diamond cubic Si in Fd-3m, C on Si's site next to interstitial H, charge 0, spin 1/2, about C3v symmetry, nucleus: Si with 1 H at 2.14 Å and 3 Si at 2.31 Å, with the most spin
functional: DD-PBE0 on HSE06 geometries
remark: the isotropic part lacks core polarization
Fermi-contact hyperfine coupling a for silicon-29: -92.4 MHz
anisotropic ²⁹Si hyperfine constant b (A∥ = a + 2b): -57.5 MHz

β-silicon nitride in No. 176, Y incorporated on the Si sublattice (Y_Si), charge 0, spin 1/2, about Cs symmetry, nucleus: Si with 4 N at 1.71 to 1.75 Å, 1.73 Å from the atom with the most spin
functional: DD-PBE0 on HSE06 geometries
remark: the isotropic part lacks core polarization
Fermi-contact hyperfine coupling a for silicon-29: 26.4 MHz
anisotropic ²⁹Si hyperfine constant b (A∥ = a + 2b): -0.26 MHz

4H-silicon carbide in No. 186, B–N complex (B_C–N_C), 4H polytype, charge +1, spin 1/2, on the hexagonal site of C and the quasi-cubic site of C, about C1 symmetry, nucleus: Si with 2 C at 1.87 Å, 1 N at 1.91 Å and 1 B at 1.92 Å, 1.92 Å from the atom with the most spin
functional: r²SCAN on HSE06 geometries
remark: the isotropic part lacks core polarization
Fermi-contact hyperfine coupling a for silicon-29: 20.6 MHz
anisotropic ²⁹Si hyperfine constant b (A∥ = a + 2b): -0.78 MHz

α-quartz silicon dioxide, C–F complex (C_Si–F_O), charge 0, spin 1/2, about C1 symmetry, nucleus: Si with 4 O at 1.61 to 1.64 Å, 2.66 Å from the atom with the most spin
functional: HSE06
remark: the isotropic part lacks core polarization
Fermi-contact hyperfine coupling a for silicon-29: -6.28 MHz
anisotropic ²⁹Si hyperfine constant b (A∥ = a + 2b): -1.56 MHz

sinoite (disilicon dinitride oxide), C–H complex (C_N–H_i), charge -1, spin 1/2, about C1 symmetry, nucleus: Si with 1 O at 1.64 Å, 2 N at 1.73 to 1.74 Å and 1 C at 1.78 Å, 2.44 Å from the atom with the most spin
functional: PBEsol on HSE06 geometries
remark: this charge is never the stable one; the isotropic part lacks core polarization
Fermi-contact hyperfine coupling a for silicon-29: -7.12 MHz
anisotropic ²⁹Si hyperfine constant b (A∥ = a + 2b): -3.94 MHz

HfSiO4 in I41/amd, vacancy of O next to a vacancy of O, charge -3, spin 1/2, about C1 symmetry, nucleus: Si with 3 O at 1.71 to 1.75 Å, 2.66 Å from the atom with the most spin
functional: PBEsol on HSE06 geometries
remark: the isotropic part lacks core polarization
Fermi-contact hyperfine coupling a for silicon-29: 6.08 MHz
anisotropic ²⁹Si hyperfine constant b (A∥ = a + 2b): -8.87 MHz